DFT (PBEsol) predicts that the (3 1 1) face of Rh in Fm-3m (17.1 Å film) has an average DOS within approximately ±0.2 eV of the Fermi level of 1.462 states/eV per atom.
DFT (PBEsol) gives the (10-10) face of CuZn in R-3m (4.5 Å film) (remark: doubtful) an average DOS within approximately ±0.2 eV of the Fermi level of 0.367 states/eV per atom.
DFT-LDA gives CaNi2Si in P63/mmc an average DOS within approximately ±0.2 eV of the Fermi level of 0.554 states/eV per atom.
r²SCAN+rVV10+SOC predicts that the (1 0 0) face of Hf2CSi in Pmn21 (8.0 Å film) has an average DOS within approximately ±0.2 eV of the Fermi level of 0.489 states/eV per atom.
WC gives the (11-20) surface of WC-type NbN in P-6m2 (8.9 Å film) an average DOS within approximately ±0.2 eV of the Fermi level of 0.573 states/eV per atom.
RPBE+D3 predicts that the (0 0 1) face of LiAlSi in P4/nmm (6.6 Å film) has an average DOS within approximately ±0.2 eV of the Fermi level of 0.141 states/eV per atom.
vdW-DF-cx predicts that the (0001) face of Mn3Ir in P63/mmc (6.0 Å film) (remark: doubtful) has an average DOS within approximately ±0.2 eV of the Fermi level of 1.712 states/eV per atom.
revPBE gives the (010) surface of WMo in Cmmm (8.9 Å film) an average DOS within approximately ±0.2 eV of the Fermi level of 0.784 states/eV per atom.
DFT (PBE) predicts that the (11-20) face of FeCo in P-6m2 (8.5 Å film) (remark: doubtful) has an average DOS within approximately ±0.2 eV of the Fermi level of 2.321 states/eV per atom.
DFT (PBE) gives the (0001) face of dhcp Al (11.6 Å film) an average DOS within approximately ±0.2 eV of the Fermi level of 0.467 states/eV per atom.
vdW-DF-C09 predicts that the (100) surface of ZrMoTe8 in P422 (12.9 Å film) has an average DOS within approximately ±0.2 eV of the Fermi level of 0.654 states/eV per atom.
DFT-LDA predicts that the (0 0 1) face of NbPS in Immm (18.0 Å film) has an average DOS within approximately ±0.2 eV of the Fermi level of 0.442 states/eV per atom.
DFT (PBEsol) gives the (1 0 0) face of MnP-type PdSi in Pnma (13.9 Å film) an average DOS within approximately ±0.2 eV of the Fermi level of 0.378 states/eV per atom.
DFT (PBEsol) gives the (11-20) face of CSi7 in P3m1 (5.4 Å film) an average DOS within approximately ±0.2 eV of the Fermi level of 0.206 states/eV per atom.
DFT (PBEsol) gives the (1 1 0) face of L10-ordered MnGa (7.6 Å film) an average DOS within approximately ±0.2 eV of the Fermi level of 0.753 states/eV per atom, a spin polarisation of the electronic states near the Fermi level of 7.83 % and a largest local magnetic moment (spin contribution) of 2.818 μ_B.
DFT (PBE) gives the (11-20) surface of AlNbN2 in R-3m (5.7 Å film) an average DOS within approximately ±0.2 eV of the Fermi level of 0.442 states/eV per atom.